Crystal	Symmetry	System	Theory	Remark	Result
SrIrRhSe6	P312	-	DFT-PBEsol	without LO-TO splitting	highest optical phonon frequency at Γ 217 cm-1
ordered In0.8Ga0.2Sb	Imm2	-	DFT (r2SCAN)	-	volume 33.9 A^3/atom
Hf4SnPbAs6	I-42m	-	PET-OMat-S (machine-learned potential)	-	polycrystalline shear modulus in the Voigt-Reuss-Hill approximation 50.11 GPa; VRH Young's modulus 129.0 GPa; single-crystal elastic constant C11 225.3 GPa; single-crystal elastic constant C12 22.18 GPa; single-crystal elastic constant C13 57.84 GPa; single-crystal elastic constant C33 184.2 GPa
AlGa2PAs2	I-4m2	+1% uniaxial strain along [100]	DFT-PBEsol	doubtful	average high-frequency dielectric constant 11.26; orientationally averaged refractive index in the long-wavelength limit 3.355
Co2PbGe2	P-3m1	-	DFT (LDA)	-	volume 15.3 A^3/atom
RbInSe	Cmcm	-	PET-MAD-S 1.6 (machine-learned potential)	-	lowest ω_opt(Γ) (< 0 if imaginary) 44.19 cm-1
TaCuGa2	P4/mmm	-	r2SCAN-L	-	heat of formation -0.15 eV/atom
CaMn2As2	P-3m1	+3% biaxial strain in the (0001) plane	DFT (r2SCAN)	not the ground state	DOS near E_F (about ±0.2 eV) 0.211 states/eV per atom; spin polarization ratio near the Fermi energy -56.60 %; max. atomic spin moment m_s 4.513 Bohr magnetons; ΔE vs. the undeformed cell 15.02 meV atom⁻¹; mean in-plane stress σ_∥ (positive = tensile) 3.492 GPa
Ti2Pt2GeSi	R3m	-	DFT (LDA)	-	lowest ω_opt(Γ) (< 0 if imaginary) 91.28 cm-1
YSc2AlN4	R3m	-	hybrid DFT (HSE06)	-	theoretical electronic band gap 1.19 eV
WTa2S5Te	Cm	-	rVV10	-	heat of formation -0.90 eV/atom
PbSc2RuO6	R3	-	DFT (r2SCAN)	without LO-TO splitting	highest optical phonon frequency at Γ 630 cm-1
TiRh5	Cmmm	uniaxially strained by -2% along [001]	WC	-	DOS near E_F (about ±0.2 eV) 1.092 states/eV per atom
CdGa4Sb4Se	R3m	-	HISS	-	theoretical min. direct gap 1.138 eV; m_h* (harmonic average over directions) 0.135 m₀
Bi2S2Se	R-3m	-	mBJ	-	conduction-band effective mass 0.26 m₀
Pd2Fe7	P-31m	-	PET-OMat-S (machine-learned potential)	without LO-TO splitting	highest optical phonon frequency at Γ 259 cm-1
Mg3RhGa2	Immm	-1% uniaxial strain along [100]	DFT (r2SCAN)	-	longest Rh bond length in the first coordination shell 2.723 angstrom
Sr6Cu2AuBi3	Immm	-	PET-MAD-S 1.6 (machine-learned potential)	without LO-TO splitting	highest optical phonon frequency at Γ 125 cm-1
Mg6SSe2Te3	Pm	+1.2% (100) biaxial strain	DFT (r2SCAN)	-	ΔE vs. the undeformed cell 1.745 meV atom⁻¹; mean in-plane stress σ_∥ (positive = tensile) 0.798 GPa
Rb2AuCuSe2	C2/m	+1% uniaxial strain along [001]	hybrid DFT (HSE06)	-	theoretical min. direct gap 2.420 eV
RuAl5	P2/m	-	DFT (r2SCAN)	-	⟨d_NN⟩ (Ru site, 12-fold coordination) 2.727 angstrom
In2AlGaAs2Sb2	Pm	-	DFT (LDA)	-	volume 27.7 A^3/atom
Re2MoS4Se2	P-6m2	-	rVV10	-	volume 20.3 A^3/atom
B4PAsSb2	Amm2	+1.5% (010) biaxial strain	DFT (r2SCAN)	-	a-axis length 3.551 angstrom; b 6.969 angstrom; c-axis length 10.13 angstrom; mass per unit volume 5.202 g cm⁻³; average distance from each atom to its closest neighbor 2.105 angstrom; smallest first-neighbour distance of antimony 2.219 angstrom
CdMg2S2Se	R3m	pressure: 4 GPa	hybrid DFT (HSE06)	-	lowest ω_opt(Γ) (< 0 if imaginary) 40.33 cm-1
PtPd3Mn4	I4/mmm	uniaxially strained by -1.2% along [100]	DFT-PBEsol	-	theoretical electronic band gap 0.00 eV
NbPt2Cu	Pmmm	-	DFT-PBEsol	without LO-TO splitting	highest optical phonon frequency at Γ 224 cm-1
RbSc2Cl7	Cmmm	-1.5% (001) biaxial strain	hybrid DFT (HSE06)	-	theoretical min. direct gap 3.880 eV
HfW2TiO8	Cmmm	-	DFT-PBEsol	-	bulk modulus B_0 263 GPa
BaAu2SnTe4	I222	-	GAM	doubtful: it relaxed to a cell whose proportions differ from the given one's by over 8%; without LO-TO splitting	highest optical phonon frequency at Γ 168 cm-1
ordered GeS1.5Se0.5	Pm	-	r2SCAN+rVV10	-	a-axis length 5.978 angstrom; b 3.462 angstrom; c-axis length 5.982 angstrom; mass per unit volume 4.297 g cm⁻³; average distance from each atom to its closest neighbor 2.426 angstrom; conventional-cell β 90.01 °
K2MgGeCl6	R-3	-	DFT (r2SCAN)	-	volume 26.0 A^3/atom